detailed balance with unit sticking on r2SCAN+rVV10//rev-vdW-DF2 gives Ni(tmeda)Cl2 adsorbed on Al-terminated NiAl(100) (tmeda: tetramethylethylenediamine) (remark: the same calculation in rev-vdW-DF2 missed its lab check on binding energies; may be bound too weakly, as this method favours another spin; some starts fell apart, so it may be short-lived) a log10 of the thermal desorption rate constant k_des in s⁻¹ at 200 °C of -33.4, a log10 of the thermal desorption rate constant k_des in s⁻¹ at 300 °C of -24.5 and a log10 of the thermal desorption rate constant k_des in s⁻¹ at 400 °C of -18.3. r2SCAN with semicore states predicts that an O atom (bonded to 3 Ga at 1.81 to 1.98 Å) in amorphous ternary oxide containing indium and gallium in a mole ratio of 1 to 5 (pristine, quenched model 6) (remark: such values missed their lab check; a learned potential made the glass) has a nuclear quadrupole coupling constant C_Q of ¹⁷O of 4.75 MHz. HSE06 gives a F_O-F_O pair in ordered Hf0.5Zr0.5O2 in #7 (polar orthorhombic phase, Hf and Zr in alternate (001) planes, charge -1, spin 1/2, on the O site with 1 Hf and 2 Zr at a mean 2.11 Å and the O site with 1 Hf and 2 Zr at a mean 2.11 Å, about C1 symmetry, nucleus: O with 2 Hf at 2.12 to 2.23 Å and 2 Zr at 2.12 to 2.26 Å, 3.85 Å from the atom with the most spin) (remark: this charge is never the stable one) an isotropic ¹⁷O hyperfine constant A_iso of -9.94 MHz, an anisotropic ¹⁷O hyperfine coupling constant b (A∥ = a + 2b) of -3.85 MHz, an oxygen-17 quadrupole coupling constant (QCC) of -1.54 MHz, a quadrupole asymmetry parameter of 0.34, an atomic spin population (Voronoi partitioning) of 0.058 electrons and an atomic s spin population ρ_s (PAW sphere) of 0.001 electrons. PBEsol predicts that an O adatom on Al(110) (remark: the same calculation in r2SCAN+rVV10 missed its lab check on barriers) has a hopping barrier along the easiest diffusion direction of 0.798 eV.